Calculated properties

When an O atom (bonded to 4 In; 2.74 Å from the defect) at interstitial H (charge -1; as H on metal; nearest metals In at 1.9 Å, Zn at 2.0 Å, In at 2.2 Å, In at 3.0 Å and In at 3.4 Å) in amorphous oxide of In and Zn in the atomic ratio 1:1 is calculated with HSE06 on r2SCAN geometries (remark: such values missed their lab check; a learned potential made the glass; usually not the lowest form at this charge; includes a lasting rearrangement of the glass), the ¹⁷O quadrupolar coupling constant C_Q is 2.42 MHz.